Simulation summary

Compound; Space group; Case; Theory; Remark; Result
β-gallium(III) oxide; -; substitutional Ce on the Ga site, octahedral Ga site, charge +1, no free-carrier scattering, 1e20 defects/cm³; PBEsol (partly with r2SCAN force constants) + T-matrix and Boltzmann transport; "the same calculation in r2SCAN missed its lab check on dopants that give free carriers; the defect's scattering is probably a little low"; "mean inverse phonon lifetime at 1.5 THz from defect-induced force-constant changes alone 7.7 ns⁻¹; mean inverse phonon lifetime at 2 THz from defect-induced force-constant changes alone 98 ns⁻¹; mean inverse phonon lifetime at 3 THz from defect-induced force-constant changes alone 79 ns⁻¹; mean inverse phonon lifetime at 4 THz from defect-induced force-constant changes alone 80 ns⁻¹; mean inverse phonon lifetime at 6 THz from defect-induced force-constant changes alone 76 ns⁻¹"
4H-silicon carbide; -; substitutional W on the C site, 4H polytype, hexagonal (h) C site, charge +2, W relaxed off the site, like an interstitial beside a vacancy, no free-carrier scattering, 1e20 defects/cm³; HSE06 (partly with r2SCAN force constants) + T-matrix and Boltzmann transport; "the same calculation in r2SCAN missed its lab check on dopants that give free carriers; the defect's scattering is probably a little low; from a small supercell, whose images affect the defect strongly"; "mean inverse phonon lifetime at 2 THz from defect-induced force-constant changes alone 0.85 ns⁻¹; mean inverse phonon lifetime at 3 THz from defect-induced force-constant changes alone 6.2 ns⁻¹; mean inverse phonon lifetime at 4 THz from defect-induced force-constant changes alone 66 ns⁻¹; mean inverse phonon lifetime at 6 THz from defect-induced force-constant changes alone 89 ns⁻¹; mean inverse phonon lifetime at 8 THz from defect-induced force-constant changes alone 190 ns⁻¹; mean inverse phonon lifetime at 12 THz from defect-induced force-constant changes alone 190 ns⁻¹"
monoclinic HfO2; P21/c; interstitial F, charge -1, no free-carrier scattering, 1e20 defects/cm³; r2SCAN + T-matrix and Boltzmann transport; "this method missed its lab check on dopants that give free carriers; the defect's scattering is probably a little low; the host's anharmonic force constants fit less well than usual"; "mean inverse phonon lifetime at 1.5 THz from defect-induced force-constant changes alone 12 ns⁻¹; mean inverse phonon lifetime at 2 THz from defect-induced force-constant changes alone 58 ns⁻¹; mean inverse phonon lifetime at 3 THz from defect-induced force-constant changes alone 47 ns⁻¹; mean inverse phonon lifetime at 4 THz from defect-induced force-constant changes alone 48 ns⁻¹; mean inverse phonon lifetime at 6 THz from defect-induced force-constant changes alone 87 ns⁻¹; mean inverse phonon lifetime at 8 THz from defect-induced force-constant changes alone 120 ns⁻¹"